{"compound": "InGaZnO₄ in the amorphous state", "system": "O atom (bonded to 2 In, 1 Ga and 1 Zn at 1.89 to 2.37 Å), defect-free quenched configuration #7", "method": "r²SCAN", "remark": "such values missed their lab check; a learned potential made the glass", "oxygen-17 quadrupolar coupling C_Q [MHz]": -2.61, "EFG tensor asymmetry": 0.65}